1. [Al(NMe2)3]2 adsorbed on α-cristobalite SiO2(101) with 4.9 single silanols per nm², non-dissociative adsorption, θ = 0.61 nm⁻²: r2SCAN+rVV10 deformation energy of the surface 0.47 eV, E$_{def}$(adsorbate) 0.45 eV, interaction energy between the distorted adsorbate and distorted surface -2.29 eV, nonlocal dispersion contribution to the adsorption energy -0.69 eV